| compound | symmetry | case | theory | remark | E$_{surf}$ [J m-2] |
|---|---|---|---|---|---|
| Mn5ZnGa2 | I4/mmm | (100) surface, 3.8 Å film | HSE12 | doubtful: it includes the strain energy of another functional's geometry | 1.25 |
| Rb2CaBr4 | C2/m | (110) surface, 8.2 Å film | HSE06 hybrid DFT | - | 0.15 |
| CdS | P4$_{2}$/mnm | (1 0 1) face, 10.7 Å thin film | HSE06 hybrid DFT | - | 0.42 |
| SrPd$_{5}$Bi$_{2}$ | Immm | (0 0 1) face, 5.7 Å thin film | r²SCAN+SOC | doubtful: it includes the strain energy of another functional's geometry | 0.90 |
| AgCu$_{9}$ | P4/mmm | (1 1 0) face, 5.5 Å thin film | GGA-PBEsol | - | 1.66 |
| RuAsSe | P2$_{1}$/c | (0 1 0) face, 9.1 Å thin film | GGA-PBEsol | - | 1.33 |
| ScHfGe$_{4}$ | Amm2 | (0 1 0) face, 7.6 Å thin film | r²SCAN-L | doubtful: it includes the strain energy of another functional's geometry | 1.49 |
| V2GeO6 | C2/m | (100) surface, 20.6 Å film | MACE-MPA-0 (machine-learned potential) | - | 0.48 |